Calculated properties

Compound, System, Method, Remark, Acid ionization constant (pK_a) at 25 °C
the aqueous equilibrium [Al(C5H7O2)(H2O)4]²⁺ ⇌ [Al(C5H7O2)(OH)(H2O)3]⁺ + H⁺, "ligand, in any protonation state: acetylacetonate", ωB97M-V/SMD//B3LYP-D4 with 12 explicit outer waters plus a DLPNO-CCSD(T) correction found without them, the same calculation in ωB97M-V/SMD missed its lab check; the method's mean absolute error on like measurements is 1.9 log units, 7.9
the aqueous equilibrium [Y(OH)(H2O)7]²⁺ ⇌ [Y(OH)2(H2O)5]⁺ + H2O + H⁺, -, r2SCAN-D4/SMD//B3LYP-D4 with no outer waters and a literature proton hydration energy, the same calculation in ωB97M-V/SMD missed its lab check; the method's mean absolute error on like measurements is 4.0 log units, 9.6
the aqueous equilibrium [Bi(C3H4N2)(H2O)7]³⁺ ⇌ [Bi(C3H4N2)(OH)(H2O)4]²⁺ + 2 H2O + H⁺, "ligand, in any protonation state: pyrazole", PBE0-D3(BJ)/SMD//B3LYP-D4 with no outer waters and a literature proton hydration energy, the same calculation in ωB97M-V/SMD missed its lab check; the method's mean absolute error on like measurements is 4.1 log units, -1.4
acid ionization [WO2(C2H4NO2)(OH)(H2O)](aq) ⇌ H⁺(aq) + [WO2(C2H4NO2)(OH)2]⁻(aq), "ligand, in any protonation state: glycinate", PBE0-D3(BJ)/SMD//B3LYP-D4 with no outer waters and a literature proton hydration energy, the same calculation in ωB97M-V/SMD missed its lab check; the method's mean absolute error on like measurements is 4.1 log units, 3.0
acid ionization [ZrF(OH)3(H2O)2](aq) ⇌ H⁺(aq) + [ZrF(OH)4(H2O)]⁻(aq), -, ωB97M-V/C-PCM//B3LYP-D4 with no outer waters and a literature proton hydration energy, the same calculation in ωB97M-V/SMD missed its lab check, 7.8
acid–base equilibrium [Pd(NH3)3(H2O)]²⁺ ⇌ H⁺ + [Pd(NH3)3(OH)]⁺ in aqueous medium, -, PBE0-D3(BJ)/SMD//B3LYP-D4 with no outer waters and a literature proton hydration energy, the same calculation in ωB97M-V/SMD missed its lab check; the method's mean absolute error on like measurements is 4.1 log units, 7.0
the aqueous equilibrium [WO(OH)(H2O)4]²⁺ ⇌ [WO(OH)2(H2O)3]⁺ + H⁺, -, ωB97M-V/C-PCM//B3LYP-D4 with no outer waters and a literature proton hydration energy, the same calculation in ωB97M-V/SMD missed its lab check, -14.6
acid–base equilibrium [TiCl(OH)(H2O)4]²⁺ ⇌ H⁺ + [TiOCl(H2O)4]⁺ in aqueous medium, -, PBE0-D3(BJ)/SMD//B3LYP-D4 with no outer waters and a literature proton hydration energy, the same calculation in ωB97M-V/SMD missed its lab check; the method's mean absolute error on like measurements is 4.1 log units, -9.1